First-principles data

When Ba4H4At3Cl in I4mm is calculated with r2SCAN+SOC, the average volume per atom is 30.1 Å^3/atom. We ran GGA-PBEsol on Mg5SSe4 in No. 160 and found that its average volume per atom is 25.4 Å^3/atom.